crystal  system  functional  remark  result
bare Cu(100) surface  MoCl5 adsorbed on a full inhibitor layer of aniline (bound by aniline → C6H6N* + ½ H2; 3.9 per nm²), less one molecule per cell,, in-plane cell area 1.01 nm²  optB88-vdW//r2SCAN+rVV10  not checked against measurements; the inhibitors move aside, over an unknown barrier  molecular adsorption energy (negative if bound) -3.21 eV
hydroxylated wurtzite ZnO(0001), with 5.6 bridging OH per nm²  reaction O-H* + HfCl4 → O-HfCl3* + HCl at a full inhibitor layer of butanethiol (bound by BuSH + OH* → C4H9S* + H2O; 5.5 per nm²), less one molecule per cell,, 1.44 nm² cell, gas at 10 Pa  transition-state theory on r2SCAN+rVV10  not checked against measurements; from a constrained structure, not a true saddle; other bonds change too; the polar slab has an unscreened field; the top may be a constrained point on the way into the layer; with estimated vibrations  log10 of the net rate per site in s⁻¹, ignoring competing reactions (150 °C) 0.8; log10 of the net rate per site in s⁻¹, ignoring competing reactions (250 °C) 0.4; log10 of the net rate per site in s⁻¹, ignoring competing reactions (350 °C) 0.2
TiN(100) (clean surface)  reaction Ir(acac)3 → IrC5H7O2* + C5H7O2* + C5H7O2* (in which further bonds part too; Ir(acac)3 = tris(acetylacetonato)iridium), surface cell area 1.78 nm², p = 10 Pa  transition-state theory on r2SCAN+rVV10  this method missed its lab check on sticking probabilities; a structure isn't fully relaxed  log10 of the reaction probability per collision (250 °C) 0.0
bare W(110)  W(CO)6 adsorbed on a full inhibitor layer of (dimethylamino)trimethylsilane (bound by SiMe3(NMe2) → SiC5H14N* + ½ H2; 2.0 per nm²), 1.48 nm² cell  r2SCAN+rVV10  -  shortest distance from the molecule's C to an inhibitor's H 2.64 Å; height of the precursor's W above the undisturbed layer's top heavy atom 2.2 Å; net Bader charge of the adsorbed molecule -0.09 e